Calculated properties

formula  space group  functional  result
Li$_2$PtNbO$_2$  P$\bar{6}$m2  DFT (PBEsol)  ρ$_{calc}$ 8.44 g/cc; density of states at the Fermi level 0.12 per eV per atom
LiRhIn2  Fm-3m  r²SCAN+rVV10  ρ$_{calc}$ 8.46 g/cc; energy above the convex hull of competing phases -26 meV atom⁻¹; cohesive energy per atom 3.68 eV/atom; density of states at the Fermi level 0.34 per eV per atom
Rb3OCl  R-3c  r2SCAN meta-GGA  ρ$_{calc}$ 3.26 g/cc; energy above the convex hull of competing phases 33 meV atom⁻¹; cohesive energy per atom 2.78 eV/atom
AuTl$_2$As  P6$_3$/mmc  DFT (PBEsol)  ρ$_{calc}$ 10.58 g/cc; density of states at the Fermi level 0.22 per eV per atom